{"formula": "gaseous Mg(tBu)2⁺", "case": "doublet, cation of: bis(tert-butyl)magnesium", "xc": "ωB97X-D3(BJ)", "center-to-ligand d_min(Mg–C) [Å]": 2.116, "max. central atom-ligand distance d(Mg-C) [Å]": 2.265, "C–Mg–C angle [°]": 178}